Computed values

lanthanum zirconium bromide (LaZrBr₂) [R3m, No. 160], two-dimensional (2D) nanosheet, 1L; vdW-DF-C09 (remark: doubtful); electron work function: 4.2 eV
lanthanum lutetium oxide (LaLuO₃) [P3m1, No. 156], (112̄0) surface plane, 3.8 Å thick film; SevenNet-l3i5 (machine-learned potential); surface energy γ: 0.8 J/m^2